DFT results

When hexagonal Ta6SiC2 (P-6) is calculated with HSE06, the DOS within ~0.2 eV of EF is 0.518 states/eV per atom.

We ran HSE06 on tetragonal PdTa4 (I4/m) (at 10 GPa) and found that its theoretical band gap Eg is 0.0 eV.

We ran r2SCAN on trigonal ordered AlP0.5As0.5 (P3m1) and found that its D_calc is 3.065 g/cm3, its mean nearest-neighbour (NN) spacing is 2.400 angstrom, its lattice constant a is 3.932 angstrom, its lattice constant c is 12.93 angstrom and its mean bond length between the Al site and its 4 nearest neighbours is 2.414 angstrom.

When tetragonal ordered Sn0.5Ge0.5S (P4/mmm) is calculated with PBEsol, the volume is 21 Å³/atom.

We ran optB88-vdW on orthorhombic ordered Sn2.5Si1.5Pb (Imm2) and found that its DOS within ~0.2 eV of EF is 0.163 states/eV per atom.

We ran HSE06 on tetragonal ZnPtC4N4 (P42/mcm) (at 3 GPa) and found that its theoretical minimum direct energy gap is 5.065 eV.

When Ca2IrBiO6 (R-3) is calculated with MACE-MPA-0 (machine-learned potential), the volume is 14 Å³/atom.

We ran GFN1-xTB (tight binding) on monoclinic AlGa2P3 (Cm) (+1% (010) biaxial strain) and found that its E_strain is 1.936 meV per atom and its half-trace of the in-plane stress tensor (compression negative) is 1.394 GPa.

We ran PBEsol on tetragonal AlCuZr2 (P4/mmm) and found that its D_calc is 6.437 g/cm3, its mean nearest-neighbour (NN) spacing is 2.846 angstrom, its lattice constant a is 3.016 angstrom, its lattice constant c is 7.744 angstrom and its mean bond length between the Cu site and its 12 nearest neighbours is 2.879 angstrom.

When MgGeTeO6 (P312) is calculated with SevenNet-l3i5 (machine-learned potential), the volume is 11 Å³/atom.

We ran PET-OMat-S (machine-learned potential) on rhombohedral CuCo (R-3m) and found that its ΘD (elastic) is 415.2 K.

We ran B3PW91 on orthorhombic SnHgAg2S2Se2 (Fmm2) (remark: doubtful) and found that its optical transition energy (median) is 5.059 eV.